Calculated properties

Calculations on BiOTeSe<sub>2</sub> (space group P4/nmm) with DFT-r2SCAN yield a visible light transmittance of a 10 nm film of 35 %.
With DFT-r2SCAN, we obtain for anti-ThCr2Si2-type Dy<sub>2</sub>BiO<sub>2</sub> a visible light transmittance of a 10 nm film of 83 %.
With DFT-r2SCAN, we obtain for CaCuZn (space group Pmma) a visible light transmittance of a 10 nm film of 42 %.
Calculations on HSeF (space group P1) with r2SCAN+rVV10 yield a visible light transmittance of a 10 nm film of 59 %.
Calculations on Sr2Pt5Ga4 (space group Fmmm) with DFT-r2SCAN yield a visible light transmittance of a 10 nm film of 34 %.
Calculations on Sc<sub>4</sub>InSbN<sub>2</sub> (space group P-6m2) with DFT-r2SCAN yield a visible light transmittance of a 10 nm film of 39 %.
Calculations on KPdBrF2 (space group Cmcm) with DFT-r2SCAN yield a visible light transmittance of a 10 nm film of 74 %.
With r2SCAN+rVV10, we obtain for ThPo<sub>2</sub>Cl<sub>2</sub> (space group C2/m) a visible light transmittance of a 10 nm film of 62 %.
With DFT-r2SCAN, we obtain for dysprosium disulfide (space group P4/nmm) a visible light transmittance of a 10 nm film of 70 %.
Calculations on Y<sub>2</sub>SnN (space group P6<sub>3</sub>/mmc) with DFT-r2SCAN yield a visible light transmittance of a 10 nm film of 30 %.
With DFT-r2SCAN, we obtain for NaTlN (space group C2/m) a visible light transmittance of a 10 nm film of 34 %.
With DFT-r2SCAN, we obtain for ZnInGa6 (space group Pmm2) a visible light transmittance of a 10 nm film of 19 %.
Calculations on Li9Ge4 (space group Cmcm) with DFT-r2SCAN yield a visible light transmittance of a 10 nm film of 59 %.
Calculations on AlSnS<sub>2</sub> (space group P3m1) with r2SCAN+rVV10 yield a visible light transmittance of a 10 nm film of 51 %.
With DFT-r2SCAN, we obtain for SrMgPdCu (space group R3m) a visible light transmittance of a 10 nm film of 47 %.
With DFT-r2SCAN, we obtain for BaAu<sub>2</sub>Ge<sub>2</sub> (space group I4/mmm) a visible light transmittance of a 10 nm film of 37 %.